Relaxed structures from a DFT study of Be on Ga's site at the threading screw (c-type) dislocation in GaN (P63mc)

They can include metastable forms and reference structures, such as a clean host or a free molecule. Learned potentials proposed many of the starting structures, and made any amorphous part.

The defect in the dipole's cell (BeGa335N336, net moment 1 μB), relaxed in r2SCAN:
672
Lattice="17.5781 -19.2567 2.5678 20.6375 19.2567 -2.5087 0 0 10.3674" pbc="T T T"
N 15.381 13.294 -1.409
N 16.97 10.529 -1.348
N 23.316 10.56 -1.301
N 24.892 13.331 -1.288
N 20.142 10.549 -1.246
N 18.544 13.312 -1.197
N 21.718 13.324 -1.162
N 20.104 16.087 -0.952
N 23.282 16.097 -0.99
Ga 13.753 8.692 -0.926
Ga 26.531 8.726 -0.878
Ga 15.348 11.447 -0.813
Ga 15.351 5.945 -0.665
Ga 24.943 5.98 -0.67
Ga 16.947 8.698 -0.691
Ga 23.338 8.724 -0.664
Ga 24.926 11.478 -0.728
Ga 20.142 8.714 -0.601
Ga 18.537 11.458 -0.626
Ga 21.732 11.47 -0.598
Ga 16.93 14.211 -0.587
Ga 18.552 5.959 -0.514
Ga 21.748 5.973 -0.513
Ga 20.122 14.215 -0.466
Ga 23.316 14.225 -0.509
Ga 16.964 3.211 -0.331
Ga 20.162 3.222 -0.282
Ga 23.355 3.239 -0.346
Ga 18.504 16.964 -0.251
N 4.229 3.238 -0.245
Ga 21.691 16.969 -0.225
Ga 12.197 0.463 0.02
Ga 15.391 0.469 -0.01
Ga 18.581 0.471 0.001
Ga 21.762 0.482 0.007
Ga 24.92 0.514 -0.028
N 7.484 3.227 0.06
N 32.644 3.23 0.142
N 9.257 0.39 0.236
Ga 2.607 2.289 0.238
Ga 23.394 -2.265 0.373
Ga 5.813 2.287 0.356
Ga 34.336 2.285 0.426
N 28.263 -3.17 0.463
Ga 13.827 -2.278 0.484
N 9.048 5.944 0.499
N 31.225 6.013 0.514
Ga 26.582 -2.246 0.603
N 29.683 3.259 0.732
N 10.619 8.696 0.688
Ga 24.984 -5.02 0.773
N 8.943 -3.138 0.781
N 10.735 3.21 0.805
N 29.653 8.752 0.755
N 7.426 -5.918 0.926
Ga 12.243 -5.015 0.915
Ga 10.631 -2.238 0.941
Ga 9.044 2.385 0.871
Ga 7.387 5.028 0.873
Ga 32.866 5.058 0.893
N 28.052 5.993 0.943
N 12.223 5.938 0.966
N 13.795 8.69 1.029
Ga 26.568 -7.791 1.072
N 31.38 -3.172 1.114
Be 31.226 2.881 1.091
Ga 8.984 7.773 1.145
N 26.483 8.743 1.078
N 15.392 11.436 1.14
Ga 10.649 -7.761 1.154
Ga 28.158 -5.006 1.17
N 24.897 11.503 1.227
N 5.805 -3.158 1.319
N 26.544 3.173 1.345
N 15.378 5.915 1.292
N 24.916 5.954 1.286
N 16.969 8.682 1.263
N 23.32 8.721 1.29
N 18.555 11.461 1.327
Ga 29.741 -7.798 1.432
Ga 9.059 -4.977 1.369
N 13.805 3.134 1.434
Ga 10.582 5.02 1.387
Ga 29.696 5.087 1.35
N 18.562 5.929 1.442
N 21.743 5.944 1.442
N 20.145 8.703 1.353
N 21.726 11.48 1.355
N 16.975 14.224 1.366
N 23.304 14.257 1.446
Ga 7.477 -7.764 1.507
N 34.509 -3.166 1.502
Ga 29.769 -2.195 1.53
Ga 12.165 7.78 1.529
N 20.135 14.238 1.488
N 16.983 3.162 1.626
N 23.363 3.178 1.611
Ga 28.112 7.824 1.563
Ga 13.759 10.529 1.634
Ga 31.33 -5.041 1.66
N 7.154 -0.366 1.667
N 28.319 0.383 1.653
N 20.172 3.175 1.675
Ga 26.52 10.576 1.724
N 18.542 16.999 1.703
N 21.704 17.005 1.729
Ga 5.871 -5.025 1.789
N 4.15 -0.386 1.809
N 32.848 -0.349 1.843
Ga 28.217 2.34 1.842
Ga 26.544 5.058 1.83
Ga 15.351 7.777 1.831
Ga 15.37 13.252 1.823
Ga 7.389 -2.248 1.892
N 1.003 -0.404 1.857
N 36.041 -0.402 1.918
N 15.42 0.395 1.946
N 25.004 0.412 1.934
Ga 13.755 5.024 1.862
Ga 24.936 7.812 1.855
Ga 16.953 10.523 1.882
Ga 23.334 10.561 1.928
Ga 24.923 13.324 1.939
N 29.594 -0.251 2.019
N 12.252 0.29 1.975
N 18.601 0.418 1.957
N 21.793 0.424 1.963
Ga 18.551 7.787 1.991
Ga 21.745 7.802 2
Ga 20.142 10.545 1.983
Ga 18.54 13.286 2.03
Ga 32.897 -2.273 2.128
Ga 12.232 2.219 2.051
Ga 16.958 5.039 2.092
Ga 23.352 5.057 2.084
Ga 21.729 13.304 2.066
Ga 4.238 -2.276 2.19
N 2.604 2.354 2.194
Ga 20.157 5.049 2.159
Ga 23.312 16.062 2.237
N 15.327 -16.036 2.338
N 18.576 -16.026 2.263
N 17.022 -2.333 2.278
N 20.216 -2.325 2.257
N 23.422 -2.323 2.331
Ga 8.799 0.346 2.311
Ga 15.388 2.288 2.313
Ga 24.98 2.316 2.276
N 5.794 2.381 2.306
Ga 20.118 16.045 2.276
N 13.839 -2.357 2.436
Ga 18.577 2.3 2.392
Ga 21.774 2.309 2.39
N 34.423 2.36 2.379
N 16.985 -13.292 2.52
N 20.199 -13.287 2.518
N 18.617 -5.068 2.485
N 21.815 -5.063 2.528
N 18.603 -10.549 2.615
N 17.012 -7.807 2.637
N 20.212 -7.807 2.618
N 15.422 -5.073 2.589
N 26.657 -2.34 2.577
Ga 2.584 0.464 2.593
Ga 5.705 0.475 2.587
Ga 31.349 0.668 2.554
N 13.784 -13.272 2.683
N 23.417 -13.294 2.693
N 15.402 -10.543 2.7
N 21.81 -10.549 2.686
N 25.013 -5.053 2.727
Ga 17.013 -0.45 2.697
Ga 20.195 -0.444 2.696
Ga 23.389 -0.432 2.717
Ga 26.595 -0.428 2.732
Ga 34.458 0.454 2.685
Ga 37.633 0.456 2.671
N 31.227 2.554 2.696
Ga 16.966 -16.971 2.814
N 13.815 -7.804 2.806
N 23.413 -7.804 2.751
Ga 13.848 -0.455 2.752
N 8.959 2.272 2.828
N 7.417 5.058 2.826
N 25.013 -10.558 2.913
N 12.202 -10.517 2.932
N 12.233 -5.082 2.867
N 10.678 -2.416 2.901
N 32.852 5.116 2.852
N 26.602 -7.806 3.026
Ga 18.621 -3.198 2.976
Ga 21.809 -3.19 3.007
Ga 4.189 3.211 2.981
Ga 18.592 -14.224 3.071
N 10.609 -7.758 3.111
N 28.204 -5.068 3.127
Ga 15.447 -3.204 3.069
Ga 10.714 -0.53 3.107
N 9.03 7.761 3.103
Ga 15.398 -14.23 3.15
Ga 21.782 -14.223 3.152
Ga 20.195 -11.468 3.245
Ga 17.03 -5.956 3.207
Ga 20.21 -5.951 3.18
Ga 25.007 -3.17 3.173
Ga 17.009 -11.472 3.251
Ga 18.612 -8.712 3.262
Ga 21.795 -8.71 3.322
Ga 23.393 -5.945 3.303
N 9.007 -4.982 3.33
Ga 7.369 3.177 3.272
Ga 32.894 3.239 3.29
N 10.627 4.969 3.349
N 29.632 5.074 3.313
Ga 13.826 -11.455 3.411
Ga 23.379 -11.472 3.402
Ga 15.431 -8.712 3.353
N 29.786 -7.807 3.389
Ga 13.855 -5.964 3.391
Ga 12.302 -3.232 3.369
Ga 24.973 -8.718 3.531
N 7.429 -7.742 3.465
N 29.93 -2.467 3.467
N 12.206 7.747 3.487
N 28.068 7.811 3.521
Ga 12.24 -8.688 3.586
Ga 26.559 -5.959 3.59
N 31.416 -5.09 3.609
N 13.793 10.52 3.59
Ga 10.651 -11.434 3.711
Ga 10.653 -5.922 3.735
N 5.839 -4.973 3.747
Ga 28.2 -3.237 3.681
Ga 8.976 5.919 3.723
Ga 31.296 5.971 3.742
N 26.486 10.573 3.68
N 27.999 2.256 3.796
N 13.8 4.984 3.82
N 26.478 5.042 3.787
N 15.382 7.759 3.787
N 24.903 7.803 3.809
N 16.969 10.529 3.835
N 15.379 13.292 3.774
Ga 9.061 -8.677 3.916
Ga 28.151 -8.721 3.858
N 7.423 -2.167 3.851
Ga 29.672 3.241 3.909
N 18.56 7.775 3.944
Ga 10.572 8.69 3.915
N 20.142 10.548 3.937
N 23.314 10.563 3.883
N 24.891 13.334 3.896
Ga 29.752 -5.976 4.014
Ga 9.075 -3.157 3.986
N 12.243 2.179 3.996
Ga 10.563 3.135 3.998
N 16.975 5.01 4.046
N 23.319 5.037 4.037
N 21.733 7.792 3.953
Ga 29.702 8.736 3.983
N 18.546 13.307 3.984
N 21.718 13.325 4.021
N 32.986 -2.26 4.072
N 4.246 -2.229 4.146
Ga 29.773 -0.659 4.081
N 20.151 5.025 4.112
Ga 7.473 -5.92 4.154
N 24.901 2.283 4.23
Ga 12.156 5.926 4.193
Ga 28.116 5.988 4.188
N 20.105 16.086 4.232
N 23.281 16.098 4.194
N 15.39 2.248 4.267
N 18.571 2.266 4.346
N 21.745 2.275 4.344
Ga 13.753 8.691 4.257
Ga 26.523 8.737 4.308
Ga 31.397 -3.306 4.365
Ga 15.348 11.446 4.37
Ga 5.888 -3.169 4.543
N 2.631 0.503 4.546
N 5.838 0.536 4.52
Ga 15.35 5.945 4.519
Ga 24.934 5.986 4.514
Ga 16.946 8.698 4.493
Ga 23.335 8.727 4.52
Ga 24.923 11.482 4.457
N 31.324 0.464 4.571
N 34.492 0.494 4.639
N 37.659 0.495 4.626
Ga 26.539 3.248 4.575
Ga 20.141 8.714 4.583
Ga 18.538 11.455 4.557
Ga 21.731 11.471 4.585
Ga 16.933 14.202 4.596
Ga 34.52 -3.228 4.725
N 13.779 -0.503 4.709
N 16.984 -0.487 4.652
N 20.168 -0.48 4.651
N 23.326 -0.478 4.67
N 26.412 -0.483 4.688
Ga 13.747 3.198 4.656
Ga 18.55 5.96 4.67
Ga 21.744 5.975 4.671
Ga 20.121 14.214 4.719
Ga 23.315 14.226 4.675
N 16.986 -16.912 4.771
Ga 23.345 3.242 4.836
N 18.604 -3.223 4.931
Ga 7.498 -0.4 4.905
Ga 28.023 0.511 4.899
N 4.237 3.238 4.938
Ga 16.962 3.212 4.852
Ga 20.157 3.223 4.902
Ga 18.502 16.958 4.936
N 18.595 -14.174 5.026
N 15.396 -3.225 5.026
N 21.808 -3.223 4.963
Ga 32.88 -0.488 5.032
Ga 4.245 -0.446 5.043
Ga 21.69 16.969 4.959
N 15.396 -14.174 5.106
N 21.793 -14.168 5.105
N 20.213 -5.963 5.135
N 25.014 -3.224 5.132
Ga 1.041 -0.458 5.085
Ga 36.07 -0.471 5.147
N 10.46 -0.4 5.089
N 17.002 -11.439 5.205
N 20.204 -11.439 5.199
N 18.609 -8.701 5.215
N 17.007 -5.961 5.162
Ga 12.196 0.464 5.204
Ga 15.389 0.469 5.174
Ga 18.576 0.472 5.185
Ga 21.749 0.483 5.19
Ga 24.892 0.514 5.161
N 7.487 3.226 5.244
N 32.823 3.229 5.238
N 15.405 -8.695 5.307
N 21.813 -8.707 5.276
N 13.797 -5.952 5.348
N 23.418 -5.968 5.259
N 12.166 -3.197 5.332
N 23.406 -11.453 5.356
N 13.805 -11.425 5.366
N 9.257 0.39 5.42
Ga 2.619 2.289 5.423
Ga 18.585 -16.05 5.488
N 12.199 -8.686 5.542
N 25.011 -8.727 5.488
N 26.612 -5.974 5.548
Ga 17.011 -2.28 5.507
Ga 20.199 -2.277 5.484
Ga 5.818 2.286 5.541
Ga 15.402 -16.056 5.553
N 28.228 -3.203 5.636
Ga 23.384 -2.265 5.554
Ga 34.456 2.263 5.605
Ga 17.005 -13.3 5.748
Ga 20.186 -13.297 5.747
N 10.608 -11.439 5.668
N 10.589 -5.922 5.695
Ga 18.613 -5.031 5.715
Ga 13.826 -2.277 5.668
N 9.049 5.942 5.683
N 31.241 5.971 5.701
Ga 18.604 -10.543 5.844
N 28.197 -8.736 5.816
Ga 20.204 -7.787 5.847
Ga 15.428 -5.031 5.819
Ga 21.798 -5.03 5.757
Ga 26.556 -2.251 5.774
Ga 13.835 -13.279 5.917
Ga 23.37 -13.307 5.919
Ga 15.426 -10.535 5.931
Ga 21.789 -10.546 5.914
N 9.018 -8.684 5.872
Ga 17.02 -7.785 5.868
Ga 31.279 2.242 5.855
N 29.607 3.21 5.86
N 10.618 8.691 5.871
N 29.66 8.739 5.939
Ga 13.834 -7.78 6.037
Ga 23.388 -7.792 5.979
N 29.791 -5.966 5.971
Ga 24.977 -5.027 5.954
N 8.943 -3.136 5.965
N 10.736 3.209 5.989
Ga 24.975 -10.563 6.14
N 7.426 -5.915 6.11
Ga 12.243 -5.013 6.099
Ga 10.631 -2.237 6.126
Ga 9.045 2.384 6.056
Ga 7.388 5.027 6.057
Ga 32.878 5.018 6.09
N 12.223 5.937 6.15
N 28.083 5.964 6.143
Ga 12.241 -10.527 6.161
N 13.795 8.687 6.213
Ga 10.649 -7.757 6.338
Ga 26.563 -7.799 6.253
Ga 28.14 -5.032 6.348
N 31.373 -3.176 6.295
Ga 8.983 7.77 6.329
N 26.493 8.733 6.264
N 15.393 11.427 6.324
N 16.97 8.679 6.447
N 24.9 11.5 6.412
N 5.805 -3.157 6.503
N 26.533 3.164 6.541
Ga 29.731 5.017 6.546
N 15.378 5.914 6.476
N 24.919 5.952 6.469
N 20.146 8.702 6.537
N 23.322 8.719 6.474
N 18.558 11.456 6.511
N 21.728 11.48 6.539
N 16.98 14.207 6.549
Ga 29.74 -7.802 6.615
Ga 9.059 -4.975 6.554
N 13.804 3.133 6.617
Ga 10.582 5.019 6.571
N 18.562 5.928 6.625
N 21.744 5.944 6.626
N 23.304 14.257 6.63
Ga 7.475 -7.76 6.692
N 34.517 -3.181 6.679
Ga 29.691 -2.264 6.653
Ga 12.165 7.778 6.713
Ga 28.123 7.807 6.748
N 20.134 14.239 6.673
Ga 31.325 -5.044 6.845
N 16.982 3.162 6.81
N 23.354 3.181 6.795
Ga 13.758 10.525 6.818
N 7.154 -0.365 6.851
N 28.199 0.37 6.876
N 20.168 3.176 6.858
Ga 26.524 10.57 6.908
N 18.531 17 6.89
N 21.699 17.007 6.914
Ga 5.87 -5.023 6.973
N 1.004 -0.404 7.042
N 4.15 -0.385 6.994
N 32.871 -0.392 6.998
Ga 13.755 5.023 7.046
Ga 26.548 5.053 7.008
Ga 15.352 7.776 7.015
Ga 24.94 7.809 7.038
Ga 15.372 13.243 7.006
Ga 7.389 -2.247 7.077
N 36.044 -0.408 7.107
N 15.418 0.395 7.13
N 18.596 0.418 7.141
N 21.782 0.425 7.148
N 24.973 0.414 7.125
Ga 28.185 2.313 7.052
Ga 16.955 10.519 7.066
Ga 23.336 10.56 7.112
Ga 24.924 13.323 7.123
N 29.45 -0.327 7.218
N 12.251 0.289 7.159
Ga 12.232 2.219 7.236
Ga 18.552 7.786 7.175
Ga 21.747 7.802 7.184
Ga 20.144 10.542 7.167
Ga 18.544 13.279 7.215
Ga 32.902 -2.303 7.302
Ga 16.958 5.038 7.275
Ga 20.157 5.049 7.343
Ga 23.353 5.058 7.268
Ga 21.729 13.305 7.25
N 18.597 -16.022 7.445
Ga 4.237 -2.275 7.374
N 20.211 -2.325 7.441
N 2.603 2.354 7.38
Ga 23.309 16.063 7.421
N 15.387 -16.025 7.513
N 17.02 -2.334 7.462
N 23.41 -2.324 7.514
Ga 8.799 0.346 7.496
Ga 15.387 2.288 7.497
Ga 24.965 2.315 7.46
N 5.794 2.382 7.491
Ga 20.112 16.049 7.459
N 13.838 -2.358 7.62
Ga 18.575 2.3 7.576
Ga 21.769 2.309 7.574
N 34.413 2.346 7.571
N 16.994 -13.287 7.703
N 20.204 -13.286 7.702
N 18.615 -5.068 7.669
N 21.811 -5.065 7.712
N 18.604 -10.547 7.798
N 17.011 -7.808 7.821
N 20.211 -7.807 7.801
N 15.42 -5.075 7.773
N 26.631 -2.349 7.754
Ga 2.583 0.464 7.778
Ga 5.705 0.476 7.772
Ga 31.342 0.465 7.831
N 13.789 -13.283 7.875
N 23.418 -13.295 7.876
N 15.402 -10.546 7.885
N 21.811 -10.55 7.869
N 23.41 -7.807 7.934
N 25.004 -5.059 7.911
Ga 13.848 -0.456 7.937
Ga 17.011 -0.451 7.881
Ga 20.19 -0.444 7.881
Ga 23.374 -0.434 7.901
Ga 26.565 -0.434 7.897
Ga 34.448 0.44 7.873
Ga 37.631 0.455 7.857
N 31.24 2.352 7.863
Ga 17.002 -16.973 8
N 13.813 -7.808 7.991
N 8.96 2.273 8.013
N 7.417 5.059 8.01
N 32.842 5.057 8.046
N 25.011 -10.563 8.096
N 12.202 -10.527 8.116
N 12.232 -5.084 8.051
N 10.677 -2.417 8.086
N 26.593 -7.823 8.209
Ga 18.618 -3.199 8.16
Ga 21.802 -3.192 8.191
Ga 4.189 3.212 8.165
Ga 15.413 -14.227 8.336
Ga 18.599 -14.222 8.256
Ga 21.785 -14.223 8.336
N 10.609 -7.762 8.295
N 28.177 -5.115 8.305
Ga 15.445 -3.205 8.253
Ga 10.714 -0.531 8.292
N 9.03 7.762 8.287
Ga 17.012 -11.47 8.435
Ga 20.196 -11.468 8.43
Ga 18.611 -8.712 8.446
Ga 17.028 -5.957 8.392
Ga 20.207 -5.952 8.364
Ga 24.991 -3.176 8.355
Ga 15.43 -8.714 8.538
Ga 21.793 -8.711 8.506
Ga 23.386 -5.949 8.487
N 9.007 -4.984 8.514
Ga 7.37 3.178 8.457
Ga 32.824 3.179 8.519
N 10.627 4.969 8.533
N 29.664 4.988 8.505
Ga 13.827 -11.463 8.596
Ga 23.378 -11.475 8.586
N 29.784 -7.817 8.572
N 7.433 -7.748 8.649
Ga 13.853 -5.966 8.575
Ga 12.301 -3.234 8.553
N 29.87 -2.615 8.578
Ga 24.967 -8.727 8.716
N 12.206 7.747 8.671
N 28.08 7.788 8.703
Ga 12.239 -8.695 8.77
Ga 26.539 -5.983 8.778
N 31.414 -5.115 8.793
N 13.793 10.522 8.774
Ga 10.654 -11.459 8.891
Ga 10.653 -5.925 8.919
N 5.84 -4.975 8.931
Ga 28.137 -3.297 8.862
Ga 8.977 5.92 8.907
Ga 31.291 5.953 8.924
N 26.49 10.564 8.863
Ga 28.148 -8.727 9.042
N 7.422 -2.167 9.035
N 28.057 2.251 9.021
N 13.801 4.984 9.004
N 26.487 5.029 8.963
N 15.382 7.759 8.971
N 24.907 7.796 8.993
Ga 9.064 -8.687 9.099
N 18.561 7.775 9.128
N 21.735 7.791 9.137
Ga 10.573 8.692 9.099
Ga 29.745 -5.988 9.197
Ga 9.074 -3.158 9.169
N 32.987 -2.314 9.243
Ga 29.698 -0.861 9.19
N 12.244 2.179 9.18
Ga 10.564 3.136 9.182
Ga 29.786 3.145 9.175
N 16.976 5.009 9.23
N 23.325 5.034 9.222
Ga 29.706 8.727 9.166
Ga 7.474 -5.923 9.337
N 4.243 -2.228 9.33
N 20.154 5.024 9.296
N 24.918 2.28 9.413
Ga 12.156 5.926 9.377
Ga 28.136 5.955 9.354
Ga 31.384 -3.328 9.543
N 15.392 2.248 9.451
N 18.575 2.265 9.531
N 21.754 2.274 9.528
Ga 5.886 -3.17 9.727
N 31.191 0.111 9.685
N 2.621 0.503 9.731
N 5.834 0.536 9.705
N 16.988 -0.487 9.837
N 20.178 -0.48 9.836
N 34.417 0.488 9.828
N 37.633 0.494 9.812
Ga 13.748 3.198 9.84
Ga 26.552 3.25 9.759
Ga 34.516 -3.247 9.909
N 13.78 -0.503 9.893
N 23.35 -0.478 9.856
N 26.477 -0.469 9.867
N 16.983 -16.913 9.959
N 18.607 -3.223 10.115
N 21.815 -3.221 10.148
Ga 7.495 -0.4 10.089
Ga 28.05 0.573 10.08
N 18.595 -14.175 10.21
N 15.397 -3.226 10.21
Ga 32.831 -0.537 10.243
Ga 4.239 -0.445 10.226
N 15.396 -14.183 10.291
N 21.793 -14.167 10.289
N 17.008 -5.963 10.346
N 20.215 -5.962 10.319
N 25.032 -3.214 10.318
Ga 1.026 -0.454 10.268
Ga 36.031 -0.46 10.327
N 10.46 -0.4 10.273
N 17.001 -11.442 10.389
N 20.204 -11.439 10.383
N 18.609 -8.702 10.399
N 23.423 -5.964 10.444
N 23.407 -11.452 10.541
N 13.8 -11.442 10.55
N 15.403 -8.701 10.492
N 21.814 -8.705 10.46
N 13.797 -5.955 10.532
N 12.167 -3.198 10.516
Ga 15.385 -16.065 10.747
Ga 18.581 -16.051 10.674
N 12.199 -8.693 10.726
N 25.014 -8.723 10.673
N 26.621 -5.963 10.738
Ga 17.013 -2.28 10.691
Ga 20.203 -2.277 10.668
N 10.609 -11.457 10.846
Ga 17.002 -13.304 10.933
Ga 20.185 -13.297 10.931
N 10.589 -5.925 10.879
Ga 18.614 -5.032 10.899
Ga 21.801 -5.029 10.941
Ga 18.603 -10.544 11.028
N 28.198 -8.735 11
Ga 20.204 -7.787 11.032
Ga 15.428 -5.032 11.003
Ga 13.825 -13.302 11.094
Ga 23.37 -13.305 11.103
Ga 15.42 -10.544 11.114
Ga 21.789 -10.545 11.099
N 9.02 -8.692 11.055
Ga 17.018 -7.788 11.051
Ga 13.833 -7.783 11.221
Ga 23.39 -7.789 11.163
N 29.793 -5.963 11.155
Ga 24.976 -10.56 11.325
Ga 12.238 -10.536 11.343
